## Sn₂La₂O₅ (P-4m2)
r2SCAN+rVV10 results
magnetization M: 0.00 μB/atom

## Ti₂Sr₂AsF₅ (P4/nmm)
r2SCAN+U results
magnetization M: 0.00 μB/atom

## SnCoNiO₅ (P-1)
r2SCAN+U+rVV10 results
magnetization M: 0.00 μB/atom

## In₂Co₃P₄ (I4/mmm)
r2SCAN+rVV10 results
magnetization M: 0.00 μB/atom

## V3Te2Se (Pmmn)
r2SCAN+rVV10 results
magnetization M: 0.00 μB/atom

## Bi₂O₃ (Fdd2)
DFT-r2SCAN results
magnetization M: 0.00 μB/atom

## FeBi (P-1)
r2SCAN+rVV10 results
remark: the magnetic order is undecided
magnetization M: 1.33 μB/atom

## BaZnGe3 (Pnma)
DFT-r2SCAN results
magnetization M: 0.00 μB/atom

## Bi₄SnCr₂ (P-1)
r2SCAN+rVV10 results
magnetization M: 0.00 μB/atom

## Cu2Ru2O5 (P4/mmm)
DFT-r2SCAN results
magnetization M: 0.00 μB/atom

## Al₃MgO (P2₁/m)
DFT-r2SCAN results
magnetization M: 0.00 μB/atom

## ZnBeSe₂O₈ (P-4)
DFT-r2SCAN results
magnetization M: 0.00 μB/atom

## V₃O₇ (C2/c)
DFT-r2SCAN results
remark: the magnetic order is undecided
magnetization M: 0.10 μB/atom

## Rh5AuC4 (R-3m)
DFT-r2SCAN results
magnetization M: 0.00 μB/atom

## Ga₂Ni₂O₅ (P2)
r2SCAN+U results
magnetization M: 0.00 μB/atom

## SnBi₂O₆ (P312)
DFT-r2SCAN results
magnetization M: 0.00 μB/atom

## BeB₂ (P6₃/mmc)
DFT-r2SCAN results
magnetization M: 0.00 μB/atom

## Al₅N₄ (P3m1)
DFT-r2SCAN results
magnetization M: 0.00 μB/atom

## RuZnF₇ (P-3)
r2SCAN+rVV10 results
magnetization M: 0.00 μB/atom

## Sn₄Fe₈NbTa₂Ti (P4/mmm)
DFT-r2SCAN results
magnetization M: 0.00 μB/atom

## InFeMg₃N₄ (P-1)
DFT-r2SCAN results
magnetization M: 0.00 μB/atom

## GaInSe (R-3m)
r2SCAN+rVV10 results
magnetization M: 0.00 μB/atom

## VIn₂FeO₆ (Pca2₁)
r2SCAN+U results
magnetization M: 0.20 μB/atom

## Mo₂YN₅ (P-1)
DFT-r2SCAN results
remark: the magnetic order is undecided
magnetization M: 0.01 μB/atom